At the r2SCAN level, the Σ57 (871)[-111] symmetric tilt grain boundary in fcc Rh (remark: a lower structure may exist) shows a smallest distance between two Rh atoms of 2.45 Å.